PET-OMat-S (machine-learned potential) gives a neutral Cu-on-Zr antisite defect (CuZr) in ZnCu4Zr (space group F-43m) (relative to the pure elements, supercell of 24 atoms) a formation enthalpy of 1.60 eV.

hybrid DFT (HSE06) gives the (001) facet of Cu2Pd (space group I4/mmm) (t_film = 13.4 Å) a density of states within about 0.2 eV of the Fermi energy of 0.208 states/eV per atom.

N12 predicts that the (101) facet of LuLiS2 (space group I41/amd) (t_film = 9.5 Å) has an ionization potential of 5.67 eV.

r2SCAN+rVV10 gives NbMoO4 (space group I-4m2) a density of states within about 0.4 eV of the Fermi energy of 0.261 states/eV per atom.

SevenNet-l3i5+D3(BJ) (machine-learned potential) gives Si substituting for N (next to 4 In) in In4GaN5 (space group I-4) (1 in 15) a substitution energy of 2.92 eV.

DFT (r2SCAN) gives the (11-20) surface of KTlCl2 (space group R3m) (10.8 Å film) an ionization potential of 5.79 eV.

DFT (r2SCAN) gives substitutional Pt on the Rh site (PtRh) in SnRhZr6 (space group Pm-3) (sublattice concentration 1/4) an a-axis length of 5.524 angstrom, an average nearest-neighbor distance at the 12-coordinate dopant site of 3.075 angstrom and a volume change per atom of 0.075 %.

DFT (PBEsol) gives Cu2In2SiGeSe8 (space group C2) a ΔE_f of -0.38 eV/atom.